DFT results

InAsS3 [Pnma], Si incorporated on the As sublattice (SiAs), site fraction 1/8; r2SCAN+D4 (remark: doubtful); net spin moment of the cell: 0.333 μB; largest spin moment on one atom: 0.037 μB
β-As2Te3 [R-3m], Cr substituting for Te (3-fold site), 1 in 21; PBEsol (remark: doubtful: the moment doesn't fit the electron count, so bands are partly filled on this k-mesh); net spin moment of the cell: 3.302 μB; largest spin moment on one atom: 3.720 μB
InAl6N7 [Imm2], Mg incorporated on the Al sublattice (MgAl) (site 2 of 3), doped with 8.33% magnesium; PBEsol (remark: doubtful: the moment doesn't fit the electron count, so bands are partly filled on this k-mesh); net spin moment of the cell: 0.875 μB; largest spin moment on one atom: 0.156 μB
NbCo2 [Fd-3m], Na incorporated on the Nb sublattice (NaNb), site fraction 1/8; PBEsol (remark: doubtful); net spin moment of the cell: 2.945 μB